| formula | space group | case | functional | remark | result |
|---|---|---|---|---|---|
| tetragonal moly disilicide | I4/mmm | Ni impurity, rich limits set by the pure elements or spontaneous vacancies, ignoring other compounds | RPBE on r2SCAN geometries | the same calculation in r2SCAN missed its lab check; may not be converged with the cell's size; this route is in doubt | equilibrium activation energy of diffusion by Mo vacancies, from its most stable site (Mo-rich) 10.35 eV; equilibrium activation energy of diffusion by Si vacancies, from its most stable site (Mo-rich) 2.21 eV; equilibrium activation energy of diffusion by Mo vacancies, from its most stable site (Si-rich) 7.67 eV; equilibrium activation energy of diffusion by Si vacancies, from its most stable site (Si-rich) 3.67 eV |
| tetragonal B2 Co2 La1 | I4/mmm | r2SCAN structure | PBEsol + Boltzmann transport with a constant mean free path | the same calculation in r2SCAN missed its lab check | ordinary weak-field Hall coefficient at 295 K (negative if electron-like) (field along a) 0.280 ×10⁻¹⁰ m³/C; ordinary weak-field Hall coefficient at 295 K (negative if electron-like) (field along c) 4.97 ×10⁻¹⁰ m³/C; ordinary weak-field Hall coefficient at 295 K (negative if electron-like) (averaged over directions) 1.84 ×10⁻¹⁰ m³/C |
| amorphous hydrogenated silicon carbide (a-SiC:H) containing 42 at.% hydrogen (Si40C44H60 model) | - | reaction Si-CH3 + H2 → Si-H + CH4 of one molecule with one Si-CH3 bond, at one 1.88 Å bond picked for a low transition state and for a low product, with the attacked Si bonded to 2 C and 2 Si, and the leaving C to 3 H and 1 Si at angles of 108°, 109° and 114° to the bond | transition-state theory on r2SCAN+rVV10 | not checked against measurements; the glass is a bond-switching model; other bonds change too; no tunnelling or back reaction | log10 of the prefactor in s⁻¹ (including the zero-point term, 25 °C) 13.3; log10 of the rate constant in s⁻¹ (once the molecule is beside the bond, 400 °C) -2.6; log10 of the rate per bond in s⁻¹ (in equilibrium with the gas at 1 bar, 400 °C) -12.8; log10 of the prefactor in s⁻¹ (including the zero-point term, 400 °C) 12.8; log10 of the rate constant in s⁻¹ (once the molecule is beside the bond, 900 °C) 3.7; log10 of the rate per bond in s⁻¹ (in equilibrium with the gas at 1 bar, 900 °C) -4.4 |
| Mo(110), with half a layer of O in threefold hollows (2×1) | - | Cl atom (bonded to Mo; Cl-Mo 2.23 Å; one of 2 alike) of intact adsorbed MoCl5, coverage 0.89 per nm² | r2SCAN+rVV10 | partly dissociated, with a bond stretched by over 18%; at best metastable, as a reacted form is lower | height above the adsorbate-free surface's top heavy atom 3.3 Å |
| a-InGaZnO (In:Ga:Zn = 10:1:1) | - | In atom (bonded to 6 O; 2.72 Å from the defect) at interstitial H (charge -1; as a hydroxyl; nearest metals In at 2.6 Å, Ga at 2.7 Å, In at 2.7 Å, In at 3.1 Å and Zn at 3.2 Å) | r²SCAN | such values missed their lab check, which had only other elements; a learned potential made the glass; metals trap two of the electrons, and in HSE06 such forms are almost never as stable as charge +1; includes a lasting rearrangement of the glass; the sign means little, as η is near 1 | quadrupole coupling C_Q of ¹¹⁵In -114 MHz; field-gradient asymmetry η 0.98 |
| the gas-phase dissociative electron attachment e⁻ + GeCl2I → GeClI + Cl⁻ | - | - | r2SCAN-D4//ωB97X-D3(BJ) | not checked against measurements | thermochemical threshold energy at 0 K -1.30 eV |
| pristine amorphous InGaZnO4 | - | etch step *GaBr + *O + HBr(g) → *GaBr-Br + *O-H (HBr splitting its H-Br bond; once the site has reacted with 1 HBr), at a site with one Ga that starts bonded to O at 1.83, O at 1.86, O at 1.87 and Br at 2.28 Å, 1.16 nm² cell | HSE06-D3(BJ)//r2SCAN+rVV10 | not checked against measurements; one patch of a glass that a learned potential made | adsorption energy before reaction (negative if bound) -0.89 eV |
| Rh(111) with adsorbed CH2 and no other surface species or termination layer | - | coverage 1.01 per nm², reacted: split into CH (on Rh) and H (on Rh), 1 C-H bond opened | vdW-DF2 | the same calculation in r2SCAN+rVV10 missed its lab check; other products may be lower | reactive adsorption energy from the gas (negative if exothermic) -3.96 eV |
| hydroxylated monoclinic HfO2(001), with 7.6 bridging OH per nm² | - | reaction O-H* + InMe3 → O-InMe2* + CH4 (first ligand exchange), 1.06 nm² cell | r2SCAN+rVV10 | - | zero-point correction to the activation barrier (from the adsorbed state) -0.12 eV; zero-point correction to the transition-state energy (relative to the separated reactants) -0.07 eV; zero-point correction to the adsorption energy before reaction 0.05 eV; zero-point correction to the reaction energy (from the separated reactants to the separated products) 0.04 eV |
| amorphous Si3N4 with 4.3 NH2 and 4.3 NH per nm² | - | reaction N-H* + HfCp(NMe2)3 → N-Hf(C5H5)(NMe2)2* + HNMe2 (HfCp(NMe2)3 = (cyclopentadienyl)tris(dimethylamido)hafnium) at a full inhibitor layer of trichloro(propyl)silane (bound by Si(nPr)Cl3 + H* → SiC3H7Cl2* + HCl; 2.6 per nm²), less one molecule per cell,, 1.16 nm² cell, gas at 10 Pa | transition-state theory on HSE06-D3(BJ)//r2SCAN+rVV10 | not checked against measurements; its edge-sharing tetrahedra may be unusually reactive; one patch of a glass that a learned potential made; the slab has a lower form; with estimated vibrations | Arrhenius activation energy of the reaction from the adsorbed state (250 °C) 1.78 eV; log10 of the rate constant of the reaction from the adsorbed state in s⁻¹ (250 °C) -8.8; log10 of the reverse rate constant in s⁻¹ (250 °C) 10.4; log10 of the reaction probability per collision (250 °C) -21.4 |
| porous organosilicate glass (SiCOH) with a CH3:Si ratio of 2:3 (Si27C18O45H54 model) | - | reaction Si-CH3 + NH3 → Si-NH2 + CH4 of one molecule with one Si-CH3 bond, at one 1.83 Å bond picked as typical, with the attacked Si bonded to 3 O and 1 C, and the leaving C to 3 H and 1 Si at angles of 110°, 110° and 112° to the bond, in the product | r2SCAN+rVV10 | the glass is a bond-switching model | distance from the attacked Si to the molecule's N 1.69 Å |
| a-InGaZnO (In:Ga:Zn = 4:2:3) | - | In atom (bonded to 5 O at 2.07 to 2.20 Å), defect-free, quenched sample 2 | r2SCAN with semicore states | such values missed their lab check, which had only other elements; a learned potential made the glass | quadrupole coupling C_Q of ¹¹⁵In -188 MHz |
| Ru substituting for Co at the coincidence interface of Si-terminated CoSi2(111) with β-Si3N4(0001) | - | one solute atom per 0.49 nm², matched at 4:1 surface cells, rotated by 0°, Si3N4 strained by -1.2% and -1.2% | RPBE | the same calculation in r2SCAN missed its lab check; an idealized interface, with no sites tried inside the Si3N4; the fracture surfaces are metastable | Rice-Wang change in the work of separation per solute atom (negative if embrittling) (solute on the CoSi2 fracture surface) 0.50 eV |
| Si(100)-(2×1) with one OH and one H coadsorbed on each dimer in a non-alternating arrangement along the row | - | N atom (in C11H24N3Zr; bonded to 2 C and Zr; accepting an H bond from O; one of 2 alike) of reacted ZrCp(NMe2)3 (turned into C11H24N3Zr (with H from the slab, on O)), coverage 0.85 per nm² | PBEsol ΔSCF on r2SCAN+rVV10 geometries | not checked against measurements; other products may be lower | core-level N 1s binding-energy shift (relative to N bonded to 2 C and Zr in gaseous ZrCp(NMe2)3) -0.81 eV |
| amorphous SiO2 with 4.1 OH/nm² | - | reaction O-H* + Ru(tmm)(CO)3 → O-Ru(CO)3(tmm·H)* (Ru(tmm)(CO)3 = tricarbonyl(trimethylenemethane)ruthenium) at a full inhibitor layer of 1,2,4-triazole (bound by triazole + OH* → C2H2N3* + H2O; 3.4 per nm²), 1.45 nm² cell | rev-vdW-DF2//r2SCAN+rVV10 | not checked against measurements; one patch of a glass that a learned potential made; the slab has a lower form | reaction energy (from the separated reactants to the adsorbed products) 1.78 eV |
| adsorbate-free Ru(0001) | - | reaction Hf(NMe2)4 → Hf(NMe2)3* + NMe2* (dissociative adsorption), 1.01 nm² cell | rev-vdW-DF2//r2SCAN+rVV10 | r2SCAN+rVV10 missed its lab check on barriers; crowded by its periodic images | activation barrier (from the adsorbed state) 0.64 eV; transition-state energy (relative to the separated reactants) -2.59 eV; reverse barrier 0.10 eV; overall barrier (largest rise from any state to a later one) 0.64 eV |
| polar o-ZrO2 with 6.25% of the cations replaced by Sr and 3.12% of the O sites left vacant as compensation | - | stress-free, one quasi-random Zr30Sr2O62 cell, single domain, axis 1 the long one and 3 along the polarization as counted from fluorite | GGA-PBEsol | not checked against measurements | piezoelectric constant d33 -2.6 pm/V; piezoelectric constant d31 -0.6 pm/V; piezoelectric constant d32 -4.9 pm/V; piezoelectric constant d15 -4.2 pm/V; piezoelectric constant d24 7.9 pm/V; piezoelectric constant d33,f of a clamped film (along c) -4.42 pm/V |
| Hf0.5Zr0.5O2 (orthorhombic, (100) orientation) on SiO2 (amorphous) | - | O atom (bonded to 2 Si at 1.60 to 1.63 Å with an angle of 139°; 2.0 Å into the amorphous SiO2 from the interface) in a stack | PBEsol ΔSCF on HSE06 geometries | atoms' shifts narrowly missed their lab check; one small model of the interface; the alloy is an ordered stand-in; includes this model's interface dipole | core-level O 1s binding-energy shift (relative to the mean line inside the orthorhombic Hf0.5Zr0.5O2) 1.07 eV; initial-state part of the O 1s shift (relative to the mean line inside the orthorhombic Hf0.5Zr0.5O2) -0.40 eV; final-state (screening) part of the O 1s shift (relative to the mean line inside the orthorhombic Hf0.5Zr0.5O2) 1.47 eV |
| gaseous BF2(NH2) | - | name: aminodifluoroborane | ωB97M-V//ωB97X-D3(BJ) | not checked against measurements | adiabatic ionization energy 10.94 eV |
| monoclinic (P21/c) ZrO2 with Ta on 12.5% of the cation sites and compensating vacancies on 3.12% of the cation sites | - | stress-free, one quasi-random Zr27Ta4O64 cell | DFT-LDA | not checked against measurements | mean optical permittivity 5.35 |
| the gas-phase reaction SiCl3OCH(CH2N(CH3)2)(CH3) → CH3N(CH2)CH3 + SiCl3OCHCH3 | - | - | PBE0-D3(BJ) | not checked against measurements | reaction enthalpy at 298 K 322.8 kJ/mol; reaction entropy at 298 K and 1 bar 232 J/(mol K) |
| gas-phase dissociation SiH3(hmds) → SiH3 + hmds | - | hmds: bis(trimethylsilyl)amido | r2SCAN-D4//ωB97X-D3(BJ) | not checked against measurements | bond dissociation energy at 0 K 4.21 eV |
| TiN(111), with a full layer of NH in the places of the next N | - | reaction N-H* + InMe3 → N-InMe2* + CH4 (first ligand exchange), 0.93 nm² cell | RPBE//r2SCAN+rVV10 | not checked against measurements | adsorption energy before reaction (negative if bound) 0.53 eV; reaction energy (from the separated reactants to the separated products) -0.43 eV; reaction energy (from the separated reactants to the adsorbed products, before desorption) -0.29 eV; desorption energy of the gaseous product -0.14 eV |
| gas-phase reaction Ni(dmap)2 → Ni(dmap) + dmap | - | dmap: 1-dimethylamino-2-propoxide | rev-vdW-DF2//PBE0-D3(BJ) | not checked against measurements; a ground state's spin is unsure | reaction enthalpy at 298 K 413.8 kJ/mol |
| reaction Ir(MeCp)(cod)(g) + 37/2 H2(g) → Ir(s) + 14 CH4(g) | - | cod: 1,5-cyclooctadiene | RPBE//rev-vdW-DF2 | this method missed its lab check, putting depositions too far uphill | electronic reaction energy -16.85 eV; reaction free energy with each gas at 1 bar (200 °C) -12.14 eV; reaction free energy with each gas at 1 bar (300 °C) -11.71 eV; reaction free energy with each gas at 1 bar (400 °C) -11.22 eV |
| second transition state in the aqueous cleavage of the Si-O bond of Si(CH3)2(OH)-OSiH3 (a cluster model of a low-k organosilicate) by HF | - | 3 further explicit waters, etchant at 1 mol/L, associative path; at this point: H transfer | ωB97M-V/SMD//B3LYP-D4 | - | Si-O Wiberg bond order (bond to the leaving group) 0.50; intrinsic atomic orbital charge on the central Si 1.72 e; intrinsic atomic orbital charge on the leaving O -1.02 e |
| gallium mononitride | P6_3mc | ordered alloy formed by replacing 1 out of every 6 Ga atoms with In, wurtzite structure, neutral Ga5InN6 cell of symmetry P31m, in shear on (10-10) along [-12-10], other stresses relaxed | r²SCAN | - | distance between the Ga-N neighbours that the load stretches most (at 0% shear strain) 1.929 Å; distance between the Ga-N neighbours that the load stretches most (at 1.4% shear strain) 1.932 Å; distance between the Ga-N neighbours that the load stretches most (at 3.5% shear strain) 1.935 Å; distance between the Ga-N neighbours that the load stretches most (at 7% shear strain) 1.943 Å; distance between the Ga-N neighbours that the load stretches most (at 10.5% shear strain) 1.952 Å; distance between the Ga-N neighbours that the load stretches most (at 14% shear strain) 1.964 Å |
| cubic Ru1 Ti1 | Pm-3m | W diffusing by the vacancy mechanism, on Ti's site, paired with a vacancy of Ti | RPBE on r2SCAN geometries | not checked against measurements | solute-vacancy binding energy (positive if they attract) 0.24 eV |
| the aqueous cleavage of the Zr-N bond of Zr(OH)3-NH2 (a cluster model of the oxidised surface of a nitride of Zr) by water | - | 3 further explicit waters, in pure water, hydrolysis | ωB97M-V/SMD//B3LYP-D4 | this method missed its lab check; the metal has fewer neighbors than in many solids, so may react far more easily than its film; the metal may hold too few waters; ωB97M-V's barriers on metals are below measured ones | Gibbs energy barrier at 25 °C (largest rise from the reactants or any minimum reached first) 46.9 kJ/mol; log10 of the Eyring rate per bond in s⁻¹ (25 °C, in pure water) 4.6 |
| Ti adatom on freestanding monolayer buckled arsenene | - | - | rev-vdW-DF2 | depends on the cell's size; not checked against measurements | binding energy of the free neutral atom to the sheet (positive if bound) 4.37 eV |
| bare (0001)-oriented α-Al2O3 substrate | - | ordered monolayer of the carboxylic acid C9H18O2 (R-COOH → RCOO* + H*, R = octyl, H* on a surface anion), 5.11 molecules per nm², 1 per cell | rev-vdW-DF2 | not checked against measurements | reaction energy per molecule (from the uncoated surface and the gas, negative if favourable) -2.74 eV; reaction energy per area (from the uncoated surface and the gas, negative if favourable) -14.0 eV/nm² |
| gas-phase dissociative electron attachment e⁻ + GaH2(SiMe3) → GaH2 + SiMe3⁻ | - | - | PBE0-D3(BJ)//ωB97X-D3(BJ) | not checked against measurements | thermochemical threshold energy at 0 K 2.14 eV |